tetragonal Cu2NF in P-4m2, V(F)× center, supercell of 32 atoms
functional: GGA-PBE
average outward relaxation of the first-neighbor shell around the defect: -0.061 Å
maximum displacement of a host atom from its unrelaxed position: 0.213 Å